Calculated properties

## Fm-3m HfC(100) on P63/mmc BaNiO3(11-20)
r2SCAN+rVV10 results
remark: this method failed a lab check: work of separation
interfacial work of separation: 1.92 J m⁻²

## Fd-3m TiW(100) [bcc (100)] on Pnnm Pd2B(010)
r2SCAN+rVV10 results
interfacial work of separation: 3.87 J m⁻²
shortest nearest-neighbour distance across the interface: 2.28 Å
CPD: -0.68 eV

## Sn(100) on SrVO3(110) (cubic perovskite structure)
r2SCAN+rVV10 results
interfacial work of separation: 0.66 J m⁻²
work of adhesion (limited to the metal's work of cohesion): 0.66 J m⁻²
angle of contact: 84 deg
interfacial distance: 2.03 Å

## R-3c AlF3(0001) on R3m MoS2(0001)
r2SCAN+rVV10 results
interfacial work of separation: 0.18 J m⁻²
shortest nearest-neighbour distance across the interface: 2.94 Å
interfacial dipole energy: 0.00 eV

## Pnma LaYO3(100) on P4/nmm BiOI(001)
r2SCAN+rVV10 results
interfacial work of separation: 0.32 J m⁻²
shortest nearest-neighbour distance across the interface: 3.09 Å
interfacial dipole energy: 0.11 eV

## P63/mmc Ta2AlC(0001) on P63/m AcCl3(10-10)
r2SCAN+rVV10 results
remark: this method failed a lab check: work of separation
interfacial work of separation: 0.93 J m⁻²

## R-3c Al2O3(01-12) on R-3c AlF3(01-12)
r2SCAN+rVV10 results
interfacial work of separation: 1.54 J m⁻²
shortest nearest-neighbour distance across the interface: 1.72 Å
interfacial dipole energy: -3.13 eV

## F-43m GaSb(111)A on R-3m Bi4Te3(10-14)
r2SCAN+rVV10 results
interfacial work of separation: 0.86 J m⁻²
shortest nearest-neighbour distance across the interface: 2.71 Å
interfacial dipole energy: 0.21 eV